Computed values

| Formula | Symmetry | Functional | Remark | Result |
|---|---|---|---|---|
| MgCdV2O7 | C2, monoclinic | PBEsol | doubtful | mh* (harmonic average over directions) 2.448 m_e |
| Hf3Ti3Mo2WCu3 | Imm2 | AM05 | doubtful: it includes the strain energy of another functional's geometry | mixing energy relative to HfTiMoCu and HfTiWCu in the F-43m structure -1.03 meV/atom |